Calculated properties

| compound | symmetry | case | theory | remark | closest atom–atom distance [Å] |
|---|---|---|---|---|---|
| BBa2Ge2Ir2 | #12 | - | r²SCAN | - | 1.942 |
| AuZn5 | #11 | - | r²SCAN | - | 2.600 |
| Sn6SSe5 | C2/m | - | r²SCAN | - | 2.925 |
| Cd5ZnO6 | C2/m | - | r²SCAN | - | 2.147 |
| GaNi2S3 | #9 | - | r²SCAN | - | 2.170 |
| YbFeGe | C2/m | - | GGA-PBEsol | - | 2.241 |
| Cu2Ni3Sn2 | #8 | - | r²SCAN | - | 2.402 |
| NbPd8Ti2 | #12 | - | r²SCAN | - | 2.596 |
| InLiO6Si2 clinopyroxene | - | - | r²SCAN | - | 1.600 |
| S4SnZr | #4 | - | r²SCAN | - | 2.475 |
| AsSc5Se5 | #12 | - | r²SCAN | - | 2.655 |
| Ag3CoCu2 | #12 | - | GGA-PBEsol | - | 2.477 |
| F8Zn2Zr | #12 | - | HSE | - | 1.973 |
| Pb3S2Se | #15 | - | r²SCAN | - | 2.956 |
| BaSr5O6 | C2/m | - | HSE | - | 2.532 |
| AgRbS3 | #15 | - | HSE | - | 2.082 |
| As5LaY4 | #12 | - | r²SCAN | - | 2.898 |
| GaI5Na4 | #12 | - | HSE | - | 3.242 |
| Na2O6TeZr | #148 | (11-20) surface, 11.1 Å film | HSE | doubtful: two programs disagree under PBEsol | 1.824 |
| Mo2Nb3W | #8 | - | r²SCAN | - | 2.735 |
| C4Si3W | #8 | - | r²SCAN | - | 1.871 |
| Cl2K | #12 | - | HSE | - | 2.026 |
| Ag3Au2Zn6 | #12 | - | r²SCAN | - | 2.546 |
| BiS6Sc3 | #11 | - | HSE | - | 2.515 |
| Pd2Au5Ag2 | C2/m | - | r²SCAN | - | 2.810 |
| CoNiRu | #12 | - | r²SCAN | - | 2.438 |
| Ga2IrSc | #11 | - | r²SCAN | - | 2.536 |
| AuAsTe4 | C2/m | - | r²SCAN | - | 2.842 |
| Au2Cu8Si | #12 | - | r²SCAN | - | 2.469 |
| NiAu2Zn2 | C2/m | - | r²SCAN | - | 2.498 |
| Au2Ag7Ga2 | C2/m | - | r²SCAN | - | 2.641 |
| HfWS4 | P21 | - | GGA-PBEsol | - | 2.394 |